Computed values

Task: estimate the r2SCAN meta-GGA result for Na3Fe3Se6HO23 (space group No. 1).
Answer: calculated max. energy gap near EF 1.383 eV and calculated E_LUMO − E_HOMO 0.081 eV

Q: What does evGW0@r2SCAN give for Pb substituting for Mg in Mg2C3 (dimagnesium tricarbide) (space group No. 12) (6.25% Pb-doped)?
A: The calculated max. energy gap near EF is 2.181 eV and the calculated E_LUMO − E_HOMO is 2.181 eV.

Task: estimate the DFT (PBEsol) result for Fe3Co3Ni2 (space group No. 69).
Answer: bulk modulus K 213 GPa

Q: What does HSE06 hybrid DFT give for Ag2In (space group No. 62)?
A: The DOS near EF (about ±0.4 eV) is 0.246 states/eV per atom.

Task: estimate the r2SCAN+D3(BJ) result for a neutral Se vacancy (site 8 of 8) in ordered In0.375Ga0.625Se (space group No. 156) (64 atoms per supercell, pure elements as reference).
Answer: energy of formation 2.3 eV

Task: estimate the HSE06 hybrid DFT result for the (1 0 0) surface plane of Co2AgCu (space group No. 139) (3.6 Å thick) (remark: doubtful).
Answer: work function φ 4.2 eV

Q: What does r2SCAN meta-GGA give for ScZrZn2 (space group No. 225)?
A: The ΔEf is -0.3 eV per atom.

Q: What does r2SCAN meta-GGA give for LiZn2GaSe4 (space group No. 121)?
A: The unit cell dimension a is 5.736 Å and the c lattice constant is 11.14 Å.

Q: What does DFT (PBEsol) give for the (10-10) surface of NaClF2 (space group R-3m) (6.5 Å film)?
A: The average nearest-neighbor distance is 1.933 Å, the geometric slab thickness excluding atomic radii is 5.821 Å and the shortest interatomic contact is 1.806 Å.

Task: estimate the SevenNet-l3i5 (machine-learned potential) result for In2Sb4O8BrCl (space group I4/mmm).
Answer: largest normal-mode wavenumber at the simulation cell's Brillouin-zone center 516.3 cm⁻¹

Q: What does DFT (PBEsol) give for Ag substituting for In in Sr2AuIn6 (space group P-3m1) (1 in 36)?
A: The DOS near EF (about ±0.4 eV) is 0.506 states/eV per atom.

Task: estimate the r2SCAN meta-GGA result for the (11-20) surface of Au2Sb (space group P63/mmc) (10.4 Å film) (remark: doubtful).
Answer: DOS near EF (about ±0.2 eV) 0.524 states/eV per atom